DFT results

According to SevenNet-l3i5+D3(BJ) (machine-learned potential), BaCaPd2O6 (Amm2) has an average volume per atom of 13 Å³ per atom. At the r²SCAN level, In3B2AsSb4 (R3m, rhombohedral) shows an average volume per atom of 27 Å³ per atom. At the PBEsol level, Zr2TiCu (P4/mmm, tetragonal) shows an average volume per atom of 18 Å³ per atom. According to r²SCAN, Sr4TeS3 (Pm-3m, cubic) has an average volume per atom of 30 Å³ per atom. At the r²SCAN level, TaNbPd (P4/nmm, tetragonal) shows an average volume per atom of 17 Å³ per atom. At the vdW-DF-C09 level, Ca3AlO (Pm-3m, cubic) shows an average volume per atom of 22 Å³ per atom. At the r²SCAN level, Ni3Al (Fm-3m, cubic) shows an average volume per atom of 11 Å³ per atom. According to AM05, BaCuIn3 (Pm-3m, cubic) has an average volume per atom of 27 Å³ per atom.